Simulation summary

formula	case	method	result
two-atom system of uncharged Br and Rh in free space	lowest unrestricted SCF solution located	scalar-relativistic r2SCAN	⟨S²⟩ at 0.9 Å 0.00; ⟨S²⟩ at 1 Å 0.00; ⟨S²⟩ at 1.1 Å 2.01; ⟨S²⟩ at 1.2 Å 2.01; ⟨S²⟩ at 1.3 Å 2.01; ⟨S²⟩ at 1.4 Å 2.01
two-atom system of uncharged Ca and Sb in free space	lowest unrestricted SCF solution located	scalar-relativistic r2SCAN	⟨S²⟩ at 0.6 Å 3.76; ⟨S²⟩ at 0.7 Å 3.76; ⟨S²⟩ at 0.8 Å 3.76; ⟨S²⟩ at 0.9 Å 3.76; ⟨S²⟩ at 1 Å 0.75; ⟨S²⟩ at 1.1 Å 0.75
two-atom system of uncharged Ni and Hf in free space	lowest unrestricted SCF solution located	scalar-relativistic r2SCAN	⟨S²⟩ at 0.3 Å 6.01; ⟨S²⟩ at 0.35 Å 6.01; ⟨S²⟩ at 0.4 Å 6.19; ⟨S²⟩ at 0.45 Å 6.05; ⟨S²⟩ at 0.5 Å 6.02; ⟨S²⟩ at 0.6 Å 6.00
two-atom system of uncharged Sn and Pb in free space	lowest unrestricted SCF solution located	scalar-relativistic r2SCAN	⟨S²⟩ at 0.9 Å 2.00; ⟨S²⟩ at 1 Å 0.00; ⟨S²⟩ at 1.1 Å 0.00; ⟨S²⟩ at 1.2 Å 0.00; ⟨S²⟩ at 1.3 Å 0.00; ⟨S²⟩ at 1.4 Å 0.00